Simulation summary

clean Ir(111) surface, surface Ir atom (bonded to 9 Ir, and to N of the adsorbate; 0.2 Å above the adsorbate-free surface's top heavy atom; one of 2 alike) beside intact adsorbed Zr(NMe2)4, coverage 0.98 per nm² / PBEsol ΔSCF on r²SCAN+rVV10 geometries (remark: its lab check passed, but had no case like this) / core-level Ir 4f7/2 binding energy (from the Fermi level, calibrated to one measured line): 60.69 eV / core-level Ir 4f7/2 binding-energy shift (relative to the substrate's own line): -0.12 eV